First-principles data

amorphous In-Ga mixed oxide with a molar In-to-Ga ratio of 1:1, O atom (bonded to 1 In and 2 Ga; 2.65 Å from the defect) at an O vacancy holding one H (charge +1; as H on metal; the missing O was bonded to 1 In and 2 Ga; nearest metals Ga at 1.9 Å, Ga at 1.9 Å, In at 2.4 Å, In at 3.4 Å and Ga at 3.5 Å) by DFT-r2SCAN (remark: such values missed their lab check; a learned potential made the glass) → ¹⁷O NMR quadrupolar coupling parameter C_Q 5.55 MHz, η (EFG) 0.38
gas-phase reaction AlH(CH3)2 + CH3SH → AlH(CH3S)(CH3) + CH4 by ωB97X-D3(BJ) → ΔS‡(298 K, 1 bar) relative to separated reactants on the singlet surface -171.7 J/(mol K), ZPE(TS) − ΣZPE(isolated reactants) for the singlet path 2.6 kJ/mol
polar orthorhombic HfO2 [Pca21], C_O-Mg_Hf pair, charge +4, at a 4-fold site of O, C1 symmetry, local vibrational mode: the 2nd highest of 4 by PBEsol at r2SCAN's lattice (remark: its lab check passed, but had no case like this) → mode frequency (harmonic) 1362 cm-1
β-Si3N4(0001) with a mixed termination of 6.0 NH2 nm⁻² and 6.0 NH nm⁻², etch step (*N)2(*NH)SiCl + HF(g) → (*N)2(*NH)SiF + HCl(g) (HF replacing Cl), 1.50 nm² cell by RPBE//r2SCAN+rVV10 (remark: r2SCAN+rVV10 missed its lab check on barriers) → activation energy from the adsorbed state 1.53 eV
SrF2(111) slab, reaction Sr(C2H5)* + F* + C2H6(g) → Sr(C2H5)2* + HF(g) at a top Sr atom (originally bonded to 7 F), 1.29 nm² cell by rev-vdW-DF2//r2SCAN+rVV10 (remark: not checked against measurements) → ligand-uptake reaction energy 3.27 eV
Ga dangling bond (backed by two As and one O) with added SH near the interface of Al2O3 on cation-terminated In0.5Ga0.5As(001), 0.4 Å into the In0.5Ga0.5As from interface 1, the upper cation-terminated (001) face of In0.5Ga0.5As against Al2O3 by DFT-HSE06 (remark: one site in one model; shallow levels aren't counted; a lower structure may be missing) → defect charge q stable over the whole In0.5Ga0.5As bandgap 0.00 e
C_2O≡Si• near the interface of SiO2 on 3C-SiC(001), 0.8 Å into the 3C-SiC from interface 2 by DFT-r2SCAN (remark: one site in one model; shallow levels aren't counted) → stable charge with the Fermi level at the VBM of 3C-SiC 1 e, stable charge with the Fermi level at the CBM of 3C-SiC 0.00 e
HfZrO4 [Pc], Ga_Hf-La_Zr pair, polar orthorhombic phase, Hf and Zr in alternate (001) planes, charge -1, spin 1/2, about C1 symmetry, nucleus: O with 1 Ga at 1.93 Å, 1 Zr at 2.10 Å, 1 O at 2.13 Å and 1 La at 2.43 Å, 2.13 Å from the atom with the most spin by r2SCAN on HSE06 geometries (remark: this charge is never the stable one) → Voronoi spin population of the atom 0.425 electrons
diffusion of the pair of substitutional Zn and a vacancy on Al sites along the Σ5 (210)[001] symmetric tilt grain boundary in L12 Al3Sc by RPBE (remark: not checked against measurements) → E_segr vs the same defect in bulk Al3Sc (<0 = bound) -0.99 eV
ScAl [Pm-3m], Pd on Al's site by RPBE on r2SCAN geometries (remark: not checked against measurements) → dissolution energy of Pd with elemental bulk Pd and Al as reference states -0.70 eV
polar orthorhombic (Pca21) Hf0.5Zr0.5O2 with Ba on 6.25% of the cation sites and W on 6.25% of the cation sites, stress-free, one quasi-random Hf14Zr14Ba2W2O64 cell, single domain, axis 1 the long one and 3 along the polarization as counted from fluorite by r2SCAN+rVV10 (remark: not checked against measurements; uncertain, as one strain is very soft) → d33 -4.1 pm/V, d31 -11.1 pm/V, d32 -1.8 pm/V, d15 -7.1 pm/V, d24 11.0 pm/V
hexagonal La2O3, Al_La-H_i pair, charge +1, C1 but nearly Cs symmetry by DFT-r2SCAN → H-O bond distance at the defect site 0.973 angstrom, d(H···O) from the defect H to the closest acceptor it faces 2.209 angstrom, average distance between the defect Al atom and 4 neighboring O atoms 1.794 angstrom, total magnetic moment (spin contribution) 0 μ_B
O_i point defect near the interface of a-HfO2 on a-InGa3Zn2O8, 5.9 Å into the amorphous InGa3Zn2O8 from interface 1, bonded to 1 Ga + 1 O + 1 Zn at charge 0, bonded to 3 Ga at charge -2 by DFT-HSE06 (remark: one site in one model; a metastable level; includes a wider rearrangement of the stack; the defect moves or rebonds away from this site; not converged with the cell's size; its depth differs with its charge; this method missed its lab check; includes rebonding) → vertical trap level ET − EV(a-InGa3Zn2O8) for charge -1 → -2 3.68 eV, lattice relaxation energy following the vertical -1 → -2 transition 2.41 eV, ΔQ (-1/-2) 28.4 amu^½ Å
diamond cubic Si [Fd-3m], substitutional Au dopant paired with the vanadium interstitial, charge +2, spin 1, about C2v symmetry, nucleus: Si with 4 Si at 2.35 to 2.42 Å and 1 V at 2.77 Å, 2.77 Å from the atom with the most spin, mean of 4 alike by r2SCAN on HSE06 geometries (remark: the isotropic part lacks core polarization) → isotropic hyperfine interaction with the ²⁹Si nucleus -3.55 MHz, ²⁹Si dipolar hyperfine coupling T (A∥ = a_iso + 2T) -4.47 MHz
α-Al2O3 [R-3c], F on O's site next to F on O's site, charge +1, spin 1/2, about C2 symmetry, nucleus: O with 4 Al at 1.80 to 1.99 Å, 1.8 Å from the atom with the most spin, mean of 2 alike, the higher in isotropic coupling's size of 2 such by PBEsol on HSE06 geometries (remark: this charge is never the stable one) → isotropic ¹⁷O hyperfine constant A_iso -16.6 MHz, A_dip(¹⁷O) (A∥ = A_iso + 2A_dip) -1.10 MHz, eQV_zz/h at the ¹⁷O nucleus 2.48 MHz, Voronoi spin population of the atom 0.007 electrons
α-quartz SiO2 [P3221], Ag on Si's site, charge +1, spin 1, about C1 symmetry, nucleus: Si with 4 O at 1.59 to 1.70 Å, 1.7 Å from the atom with the most spin, mean of 2 alike by PBEsol on HSE06 geometries (remark: a lower, rearranged state exists; may be spin-contaminated; the isotropic part lacks core polarization) → isotropic hyperfine interaction with the ²⁹Si nucleus 14.2 MHz, ²⁹Si dipolar hyperfine coupling T (A∥ = a_iso + 2T) -0.41 MHz
GeSe2 (amorphous), one HCl molecule, at one cell's bottleneck, centred 2.49 Å from the nearest atom of the undisturbed glass, closest contact H to Se 2.13 Å by transition-state theory on r2SCAN+rVV10 (remark: not checked against measurements; a learned potential made the glass; one of the path's saddles is unconfirmed, so the barrier may be too low; uncertain by an order of magnitude or more; a real film may be far more permeable) → log₁₀[P/(mol m⁻¹ s⁻¹ Pa⁻¹)] (that cell, dilute gas, 200 °C) -21.2, log₁₀[P/(mol m⁻¹ s⁻¹ Pa⁻¹)] (that cell, dilute gas, 400 °C) -19.5
reaction RuCp2* → Ru(cyclo[CCHCHCHCH])(Cp)* + H* on Ru(10-15) precovered with 8.9 NH per nm², 1.69 nm² cell by harmonic transition-state theory on RPBE//rev-vdW-DF2 (remark: any barrier to entering the layer is left out; may be too fast, as any rise to the separated fragments isn't counted) → log10 of the reactive uptake coefficient at 300 °C, excluding site blocking by the layer -14.9
amorphous oxide with a metal composition of In:Ga:Zn = 2:3:1, Ga atom (bonded to 5 O; 3.97 Å from the defect) at an O vacancy holding one H (charge -1; as H on metal; the missing O was bonded to 3 In; nearest metals In at 1.8 Å, In at 2.3 Å, In at 2.5 Å, Zn at 2.9 Å and Ga at 3.0 Å) by LAK on r2SCAN geometries (remark: such values missed their lab check; a learned potential made the glass; metals trap two of the electrons, and in HSE06 such forms are almost never as stable as charge +1) → nuclear quadrupole coupling constant C_Q of ⁷¹Ga -8.9 MHz
pyridine* on clean Ag(111), coverage 0.87 per nm², intact by vdW-DF2 → shortest bond from adsorbate N to surface Ag 2.55 angstrom
Ba,W co-doped antipolar orthorhombic Pbca HfO2 with 3.12% Ba and 3.12% W on the cation sites, stress-free, one quasi-random Hf30BaWO64 cell by r2SCAN+rVV10 → V per cation 33.26 Å³
H interstitial near the amorphous Al2O3/monolayer MoS2 interface, 5.7 Å into the amorphous Al2O3 from interface 2, bonded to 1 O at charge +1, bonded to 2 Al at charge -1, Fermi level at the VBM of monolayer MoS2, against H2 molecules by HISS (remark: one site in one model; its depth differs with its charge; not checked against measurements) → defect formation energy in charge state +1 -2.42 eV
pristine Pt(111), ordered monolayer of the amine C12H27N (R-NH2 → RNH2*, R = dodecyl), 4.28 molecules per nm², 2 per cell by rev-vdW-DF2 (remark: not checked against measurements) → ΔE_rxn per molecule (vs uncoated surface + gas, negative if favourable) -1.92 eV, monolayer formation energy per unit area from the uncoated surface and the gas (negative if favourable) -8.2 eV/nm², work function of the surface without the monolayer 5.99 eV
interstitial hydrogen in amorphous indium tin zinc oxide (In:Sn:Zn = 1:1:1), mean over sites by DD-PBE0 (remark: a learned potential made the glass; leaves out levels buried in the valence band, so may be too shallow) → occupied Kohn-Sham level of H relative to the CBM, charge state -1 -2.36 eV